When CaAl3 (No. 194) is calculated with r2SCAN+rVV10, the ΔHf is -0.20 eV atom⁻¹.
When Ti2ReTl (P4/nmm) is calculated with r2SCAN+rVV10, the ΔHf is -0.16 eV atom⁻¹.